Compound  Symmetry  Case  Theory  Remark  E$_{f}$ [eV]
tetragonal CsBC$_{4}$N$_{4}$  I4$_{1}$/a, #88  neutral N on the B site, 40-atom cell, from the pure elements  PET-OMat-S+D3(BJ) (machine-learned potential)  -  2.36
orthorhombic B$_{4}$PAs$_{2}$Sb  Pmm2, #25  neutral P vacancy, 32-atom cell, from the pure elements  r2SCAN meta-GGA  -  5.71
PdAu2Cu4Sn5  P3m1  neutral Pd-on-Sn antisite (site 5 of 5), 36-atom cell, from the pure elements  vdW-DF3-opt2  doubtful: it includes the strain energy of another functional's geometry  0.18
rhombohedral MgCd$_{5}$Te$_{6}$  R3, #146  neutral Cd vacancy (site 3 of 3), 24-atom cell, from the pure elements  HSE06 hybrid DFT  doubtful: it includes the strain energy of another functional's geometry  3.65
rocksalt InTe  -  neutral Te vacancy, 32-atom cell, In-rich  GGA-PBEsol  doubtful: a reported test of magnetic order or of stability may not show what is said of it  0.93
IrZnGa4  I4/mcm  neutral Zn-on-Ga antisite, 24-atom cell, from the pure elements  GGA-PBEsol  -  0.37
NaIn2BiI6  R3  neutral In vacancy (site 1 of 2), 30-atom cell, from the pure elements  GGA-PBEsol  -  0.93
tetragonal Sr$_{2}$Au$_{4}$ZnGe$_{3}$  P$\bar{4}$m2, #115  neutral Ge vacancy (5-fold site), 30-atom cell, from the pure elements  r2SCAN meta-GGA  -  1.01
orthorhombic In$_{2}$GaAl$_{4}$P$_{7}$  Imm2, #44  neutral Ga on the P site (next to 4 Al), 28-atom cell, from the pure elements  TM  doubtful: it includes the strain energy of another functional's geometry  3.52
Ti6Sn2O  P-3m1  neutral Ti vacancy, 27-atom cell, from the pure elements  MACE-MPA-0 (machine-learned potential)  -  1.36
monoclinic Cu$_{5}$Ge  C2/m, #12  neutral Ge on the Cu site (site 2 of 3), 36-atom cell, Cu-rich  r2SCAN meta-GGA  -  0.75
Al3N2P  Cm  neutral N vacancy (site 1 of 4), 36-atom cell, from the pure elements  GGA-PBEsol  -  4.06
trigonal Zr$_{3}$S$_{4}$Se$_{2}$  P$\bar{3}$m1, #164  neutral S vacancy (site 1 of 2), 36-atom cell, from the pure elements  r2SCAN meta-GGA  doubtful: it includes the strain energy of another functional's geometry  4.03
trigonal Zr$_{3}$TiAs$_{4}$  P3m1, #156  neutral Ti vacancy, 32-atom cell, from the pure elements  r2SCAN meta-GGA  doubtful  2.41
BiK2Rb  Fm-3m, no. 225  neutral antisite rubidium on the potassium sublattice, 32-atom cell, from the pure elements  SevenNet-l3i5 (machine-learned potential)  -  0.13
tetragonal Sc$_{2}$AsSe  P4/mmm, #123  neutral As vacancy, 32-atom cell, from the pure elements  HSE06 hybrid DFT  doubtful: it includes the strain energy of another functional's geometry  3.76
tetragonal Ca$_{2}$Cu$_{4}$Zn$_{3}$Al  P$\bar{4}$m2, #115  neutral Zn vacancy (5-fold site), 30-atom cell, from the pure elements  PET-OMat-S (machine-learned potential)  -  0.79
Ga2Al2As3Sb  P3m1  neutral As vacancy (next to 1 Al and 3 Ga), 32-atom cell, from the pure elements  MACE-MPA-0+D3(BJ) (machine-learned potential)  -  3.03
Ca2CoPt3Si4  P-4m2  neutral Ca interstitial, 30-atom cell, from the pure elements  HSE06 hybrid DFT  doubtful: it includes the strain energy of another functional's geometry  3.23
trigonal Na$_{6}$OTe$_{2}$  P$\bar{3}$m1, #164  neutral interstitial Te, 27-atom cell, from the pure elements  PET-OMat-S (machine-learned potential)  -  0.98
Pb4GeTe5  C2/m  neutral Pb vacancy (site 2 of 2), 30-atom cell, from the pure elements  r2SCAN meta-GGA  -  1.88
rhombohedral Ba$_{2}$Pd$_{3}$In  R$\bar{3}$m, #166  neutral In vacancy, 24-atom cell, from the pure elements  r2SCAN+SOC  -  1.52
trigonal TiPt$_{4}$S$_{10}$  P$\bar{3}$m1, #164  neutral Pt vacancy (site 1 of 2), 45-atom cell, from the pure elements  HSE06+D3(BJ)  doubtful: it includes the strain energy of another functional's geometry  6.61
Zr5Ag  P4/mmm  neutral Zr vacancy (site 1 of 3), 24-atom cell, Ag-rich  GGA-PBEsol  -  2.18
tetragonal La$_{2}$Ir$_{4}$GeAs$_{3}$  P$\bar{4}$m2, #115  neutral Ge on the As site (5-fold site), 30-atom cell, from the pure elements  HSE06 hybrid DFT  doubtful: it includes the strain energy of another functional's geometry  -0.04
triclinic Ge$_{5}$Si$_{7}$C$_{4}$  P1, #1  neutral Ge vacancy (site 1 of 5), 32-atom cell, from the pure elements  MACE-MPA-0 (machine-learned potential)  doubtful: a label or description may not fit the structure that was computed  -0.31
monoclinic Cd$_{5}$ZnS$_{3}$Se$_{3}$  Pm, #6  neutral Cd vacancy (site 1 of 5), 24-atom cell, from the pure elements  AM05  doubtful: it includes the strain energy of another functional's geometry  3.49
tetragonal YSc$_{4}$Ir$_{5}$  P4/mmm, #123  neutral Sc vacancy (14-fold site), 40-atom cell, from the pure elements  r2SCAN+SOC  doubtful: it includes the strain energy of another functional's geometry  4.14
hexagonal AgCuO$_{2}$  P6$_{3}$/mmc, #194  neutral Ag vacancy, 32-atom cell, from the pure elements  SevenNet-0 (machine-learned potential)  -  0.93
rhombohedral Al$_{2}$AsSb  R$\bar{3}$m, #166  neutral Al vacancy, 28-atom cell, from the pure elements  DFT-LDA  doubtful: it includes the strain energy of another functional's geometry  0.75
6H-ZnS  P6$_{3}$mc, #186  neutral Zn vacancy (site 1 of 3), 36-atom cell, Zn-rich  r2SCAN meta-GGA  -  4.62
trigonal SrRh$_{2}$O$_{6}$  P$\bar{3}$1m, #162  neutral interstitial Sr, 27-atom cell, from the pure elements  AM05  doubtful: it includes the strain energy of another functional's geometry  -3.89